HSE06-D3(BJ) on r2SCAN+rVV10 geometries predicts that an antiparallel bilayer of H-WTe2 in AbA AcA stacking (sites lettered from the bottom, anions in capitals) (remark: not checked against measurements; sensitive to the layer spacing, which this method didn't relax) has a relative stacking energy (AbA BaB set to zero) of 199.34 meV per unit cell.

r2SCAN+rVV10 predicts that a N_i center in ordered Mg0.75Cd0.25Te [P-43m] (an ordered alloy) has a N–Te nearest-neighbour bond length for charge 0 of 2.01 angstrom, a N–Mg nearest-neighbour bond length for charge -1 of 2.02 angstrom and a N–Mg nearest-neighbour bond length for charge -3 of 1.97 angstrom.

ωB97X-D3(BJ) gives the post-reaction complex of the ligand exchange IrCl(CO)3 + Al(C2H5)3 → Ir(C2H5)(CO)3 + Al(C2H5)2Cl in the gas phase (singlet) an Ir-Cl bond length (bond that breaks during the reaction) of 3.62 angstrom, a Mayer bond order for the iridium–chlorine bond that undergoes cleavage in the reaction of 0.03, an Al-C bond length (bond that breaks during the reaction) of 3.59 angstrom, a Mayer bond order for the aluminum–carbon bond that undergoes cleavage in the reaction of 0.00, a separation of the iridium and carbon atoms between which the reaction forms a bond of 2.13 angstrom and a Mayer bond order of the Ir–C bond formed in the reaction of 0.81.

binary-encounter-Bethe (BEB) theory on G0W0 levels//ωB97X-D3(BJ) gives gaseous Ti(NMe2)(OH) (name: (dimethylamido)(hydroxo)titanium) (remark: not checked against measurements) a total electron-impact ionization cross section at 8 eV of 0.282 Å², a total electron-impact ionization cross section at 10 eV of 0.959 Å², a total electron-impact ionization cross section at 12 eV of 1.81 Å², a total electron-impact ionization cross section at 15 eV of 3.46 Å², a total electron-impact ionization cross section at 20 eV of 6.67 Å² and a total electron-impact ionization cross section at 30 eV of 11.1 Å².

HISS predicts that a threefold-coordinated C atom (Si_3≡C•) near the interface of SiO2 on polar 4H-SiC faces (0.8 Å into the 4H-SiC from interface 2, the C face, (000-1), of 4H-SiC against SiO2, total charge +1, reaction: among the atoms of C-H + H in a bond of the channel, a step that breaks C-H and Si-H and forms C-H and C-Si) (remark: one path at one site in one model; a more direct path may be much lower; the same calculation in HSE06 missed its lab check) has an activation barrier in the forward direction of 1.02 eV.

PBEsol (partly with r2SCAN force constants) + T-matrix and Boltzmann transport predicts that K on In's site in zinc-blende InP [F-43m] (charge -2, K relaxed off the site, no free-carrier scattering) (remark: the same calculation in r2SCAN missed its lab check on dopants that give free carriers; the defect's scattering is probably a little low) has a defect density required to reduce the lattice thermal conductivity by 10% at 300 K of 6.6e+17 cm⁻³ and a defect density required to reduce the lattice thermal conductivity by 50% at 300 K of 1.4e+19 cm⁻³.

HSE06 ΔSCF on r2SCAN geometries predicts that a Ga atom (neighbours O at 1.80, 1.83 and 1.85 Å; H at 1.71 Å; nearest metal Ga at 3.04 Å; 1.71 Å from the defect) at an O vacancy holding two H (charge +2; as one H on metal and a hydroxyl; the missing O was bonded to 3 Ga; nearest metals Ga at 1.9 Å, Ga at 1.9 Å, Ga at 3.1 Å, Ga at 3.8 Å and Ga at 3.9 Å) in amorphous In-Ga-O with In:Ga = 1:5 (remark: not checked against measurements; a learned potential made the glass; without the cell's charged background, about 0.2 eV higher per unit of positive charge) has a Ga 2p BE shift vs. mean Ga BE of the defect-free film of 0.41 eV.

r2SCAN+rVV10 gives the reaction H(surface) + 1/2 F2(g) → F(surface) + 1/2 H2(g) on Ge(100)-(2×1):H (one H on each dimer atom) with 3.1 H per nm² replaced by F (1.28 nm² cell) (remark: this method missed its lab check on metals) an average ΔE of reaction over the coverage range from zero to the present coverage of -3.18 eV.

DD-PBE0 on HSE06 geometries gives N on O's site next to Y on Al's site in α-Al2O3 [R-3c] (charge 0, spin 1/2, about C1 symmetry, nucleus: Al with 5 O at 1.86 to 2.00 Å and 1 N at 1.88 Å, 1.88 Å from the atom with the most spin) a quadrupole coupling constant CQ(²⁷Al) of -7.63 MHz and a Voronoi spin population of the atom of -0.001 electrons.

binary-encounter-Bethe (BEB) theory on G0W0 levels//ωB97X-D3(BJ) predicts that gaseous MoS3 (name: molybdenum trisulfide) (remark: not checked against measurements) has an electron-impact ionization rate constant (Maxwellian EEDF, Te = 2 eV) of 9.1e-16 m³/s, an electron-impact ionization rate constant (Maxwellian EEDF, Te = 3 eV) of 6.4e-15 m³/s, an electron-impact ionization rate constant (Maxwellian EEDF, Te = 5 eV) of 3.5e-14 m³/s and an electron-impact ionization rate constant (Maxwellian EEDF, Te = 10 eV) of 1.5e-13 m³/s.

r2SCAN on HSE06 geometries gives a Co_Ti center in rutile titanium dioxide [P42/mnm] (charge +2, spin 3/2, about Cs symmetry, nucleus: O with 3 Ti at 1.94 to 1.97 Å, 3.31 Å from the atom with the most spin, mean of 2 alike) (remark: a lower, rearranged state exists) a ¹⁷O quadrupolar coupling constant CQ of 1.31 MHz and a Voronoi spin population of the atom of 0.023 electrons.

r2SCAN+rVV10 gives one H atom on free-standing monolayer h-BN with a four-atom hole (one B and its three neighbours) (where it lands) an ω_max of the guest (harmonic, fixed sheet) of 2338 cm^-1, a 2nd highest harmonic wavenumber of the guest with the sheet frozen of 1025 cm^-1 and a harmonic frequency of the adsorbate's 3rd highest mode (substrate held fixed) of 653 cm^-1.

PW6B95-D3(BJ)//ωB97X-D3(BJ) predicts that the product complex for the gas-phase protonolysis reaction Nb(CH3O)5 + HCl → Nb(CH3O)4Cl + CH3OH (singlet) (remark: not checked against measurements) has a relative enthalpy at 298 K (vs. separated reactants) of -97.5 kJ/mol.

rev-vdW-DF2 predicts that the reaction Hdmap* → dmap* + H* on Al-terminated NiAl(100) (Hdmap: 1-dimethylamino-2-propanol, dmap: 1-dimethylamino-2-propoxide) (remark: not checked against measurements) has a reaction energy relative to isolated adsorbed species, without coadsorbate interactions of -1.59 eV.

r2SCAN+rVV10 predicts that Tb-substituted Pbca ZrO2 (antipolar orthorhombic), Tb/(all cations) = 6.25%, compensating O vacancy site fraction = 1.56% (stress-free, one quasi-random Zr30Tb2O63 cell) has a cell volume divided by the number of cation sites of 34.07 Å³.

rev-vdW-DF2 predicts that an ordered monolayer of the thiol C18H38S (R-SH → RS* + ½ H2, R = octadecyl) on bare Al(111) substrate (remark: not checked against measurements; a thicker slab binds a little more weakly; a small difference, which magnifies errors) has a differential reaction energy per molecule from 3.63 to 4.15 molecules/nm² (negative = favorable) of -1.9 eV and a differential reaction energy per molecule from 4.15 to 4.84 molecules/nm² (negative = favorable) of -2.4 eV.

r2SCAN ΔSCF on r2SCAN+rVV10 geometries predicts that a Cl atom (in Cl3Hf; bonded to Hf) of reacted HfCl4 (split into Cl3Hf (on Ga and O) and Cl (on Ga)) on beta-Ga2O3 (010) (clean surface) (coverage 0.73 per nm²) (remark: its lab check passed, but had no case like this; the surface is metastable, as it has a lower form; other products may be lower) has a Cl 2p3/2 BE (vs. E_vac of the adsorbate-free surface, one-point calibration to experiment) of 203.72 eV.

harmonic transition-state theory on rev-vdW-DF2 predicts that the reaction Ti(CH3)Cl3* → TiCl3* + CH3* on Al-terminated γ-TiAl(110) precovered with 8.8 Cl per nm² (1.37 nm² cell) (remark: this method missed its lab check on clean surfaces' barriers; the surface itself rearranges; the layer rearranges into a lower form than its reference; an adsorbed state may be short-lived; the layer has a lower arrangement that the search missed; counts from the reactant's rearranged layer; the top may be too high, as its layer is in a higher form than the reactant's; the search may have missed a lower arrangement of the layer; may include a further rebuilding of the surface; the layer is metastable; no saddle, and the path may rise further; may be too fast, as any rise to the separated fragments isn't counted) has a log10(k1/s⁻¹), forward step, T = 200 °C of -9.4, a log10(k1/s⁻¹), forward step, T = 300 °C of -6.1 and a log10(k1/s⁻¹), forward step, T = 400 °C of -3.8.

r2SCAN on r2SCAN+rVV10 geometries gives a surface Si atom (bonded to 4 O, and to N of the adsorbate; 1.0 Å below the adsorbate-free surface's top heavy atom) beside intact adsorbed Sn(NMe2)4 on dried a-SiO2 slab with a free OH coverage of 1.4 nm⁻² and strained Si exposed at the surface (coverage 0.69 per nm²) (remark: one small patch, and a learned potential made the glass; the surface is metastable, as it has a lower form) a net Bader charge of the silicon atom in the ground state of 3.19 e and a final-state partial charge on Si from Bader analysis, including the charge of the core hole of 3.23 e.

PW6B95-D3(BJ)//ωB97X-D3(BJ) predicts that the gas-phase abstraction Ru(C2H5)Cp(CO)2 + F → Ru(C2H4)Cp(CO)2 + HF (remark: the same calculation in ωB97M-V missed its lab check on transition metals' reaction enthalpies) has a reaction enthalpy ΔHr (298 K) of -186.6 kJ/mol.

ωB97X-D3(BJ) predicts that the transition state of the gas-phase protolysis Ti(OH)I3 + H2O → Ti(OH)2I2 + HI (singlet path) has a breaking Ti–I bond length of 3.30 angstrom, a MBO of the breaking Ti–I bond of 0.30, a breaking H–O bond length of 1.30 angstrom, a MBO of the breaking H–O bond of 0.29, a d(Ti–O) of the forming bond of 1.89 angstrom and a Mayer bond order (MBO) of the Ti–O bond being formed of 0.77.

r2SCAN+rVV10 predicts that the etch step (*N)2(*NH)SiF + HF(g) → (*N)2SiF2···*NH2 (HF adding across the Si-N back bond (to *NH); biaxially strained by -4%) on (0001) face of beta-Si3N4 carrying 6.0 NH2 and 6.0 NH groups per square nanometer (1.38 nm² cell) (remark: not checked against measurements) has an adsorption energy ΔE_ads of the unreacted species (more negative = more strongly bound) of -0.88 eV.

r2SCAN with a full core hole gives an O atom (neighbours In at 2.09 Å (which has 6 O), In at 2.10 Å (5 O), In at 2.11 Å (6 O)) in amorphous InGaZnO4 (cooled at 3 K/ps) (defect-free, quenched sample 8, 1 eV broadening, energy scale calibrated to ZnO's measured peak) (remark: such values missed their lab check; a learned potential made the glass) an onset energy of the oxygen K-edge NEXAFS spectrum at the 0.25 Mb level of 531.51 eV, an O K-edge XAS centroid (528–548 eV) of 538.19 eV, an O K-edge XAS peak position (1st of 3 peaks) of 533.1 eV, an O K-edge XAS peak position (peak 2 of 3) of 538.6 eV and an O K-edge absorption peak energy (3rd of 3 peaks) of 544.9 eV.

rev-vdW-DF2 predicts that the HCOOH* → HCO* + OH* step on acac-precovered Mo(110) (2.3 acac nm⁻²) (1.75 nm² cell, acac: acetylacetonate) (remark: this method missed its lab check on clean surfaces' barriers; the layer has a lower arrangement that the search missed) has an Ea from the adsorbed reactant of 0.62 eV.

r2SCAN ΔSCF on r2SCAN+rVV10 geometries predicts that a C atom (in CHO2; bonded to H and 2 O) of reacted HCOOH (split into CHO2 (on Hf) and H (on O)) on clean m-HfO2(001) (coverage 0.95 per nm²) (remark: its lab check passed, but had no case like this; the surface is metastable, as it has a lower form; other products may be lower; less sure, as electrons probably drifted into a level that the hole pulls down) has a C 1s BE (vs. E_vac of the adsorbate-free surface, one-point calibration to experiment) of 294.84 eV.

r²SCAN gives an O atom (bonded to 4 In; 3.98 Å from the defect) at an O vacancy holding two H (charge +2; as one H on metal and a hydroxyl; the missing O was bonded to 2 In and 2 Zn; nearest metals Zn at 1.9 Å, In at 2.1 Å, Zn at 2.6 Å, In at 3.0 Å and In at 3.6 Å) in amorphous In-Zn-O with In:Zn = 1:1 (remark: such values missed their lab check; a learned potential made the glass; the sign means little, as η is near 1) a ¹⁷O quadrupolar coupling constant C_Q of -1.39 MHz and a η (EFG) of 0.94.

r²SCAN predicts that an O atom (bonded to 2 Ga and 1 Zn; 2.67 Å from the defect) at an O vacancy (charge 0; the missing O was bonded to 2 Ga and 1 Zn; nearest metals Ga at 1.6 Å, Ga at 1.6 Å, Zn at 2.3 Å, Ga at 2.9 Å and Ga at 3.2 Å) in amorphous Ga-Zn-O with Ga:Zn = 5:1 (remark: such values missed their lab check; a learned potential made the glass) has a ¹⁷O quadrupolar coupling constant C_Q of 5.71 MHz and a η (EFG) of 0.49.

RPBE predicts that the Cl_Se–N_Se complex in 2H-tungsten diselenide (2H polytype, at the measured lattice, charge 0, C3v symmetry, local vibrational mode: the 3rd highest of 3, mostly of atoms other than the defect's N and Cl, in a phonon gap) (remark: its lab check passed, but had no case like this) has a harmonic frequency ω of 165 cm^-1.

LDA gives wz-ZnO with a cation-site Ca concentration of 25% ((0001) film at 0% biaxial strain, one quasi-random Zn36Ca12O48 cell, lowest unconstrained path found for polarization reversal in 48 formula units) (remark: not checked against measurements) a barrier height for polarization switching of 46.4 meV per formula unit.

r2SCAN+rVV10 predicts that a Cl atom (in Cl4W; bonded to W, and to W of the surface; one of 3 alike) of reacted WCl6 (split into Cl4W (on W) and 2 × Cl (on W)) on adsorbate-free W(110) (coverage 0.88 per nm²) (remark: other products may be lower) has a r(Cl-W) of 2.40 angstrom, a d(Cl–W_surf) of 2.57 angstrom and a height z (z = 0 at the top heavy atom of the adsorbate-free surface) of 2.6 angstrom.

DD-r2SCAN gives a P_S center in zincblende zinc sulfide (net spin 0 μB at charge +1 and 1 μB at charge 0) (remark: a lower electronic state was found; such values missed their lab check) a relaxation energy in charge state +1, from the equilibrium geometry of charge state 0 of 0.77 eV and a relaxation energy in charge state 0, from the equilibrium geometry of charge state +1 of 2.93 eV.

PBEsol predicts that TaAl3 [I4/mmm] (D022 structure, under a constant hydrostatic pressure of 4 GPa, in tension along [001], other stresses relaxed, stress and strain counted from the hydrostatic state) (remark: past the first instability in r2SCAN) has a true stress in tension at 17.5% strain of 32.9 GPa, a true stress in tension at 20% strain of 34.5 GPa, a true stress in tension at 22.5% strain of 35.5 GPa, a true stress in tension at 25% strain of 35.9 GPa, a true stress in tension at 27.5% strain of 35.9 GPa and a true stress in tension at 30% strain of 35.6 GPa.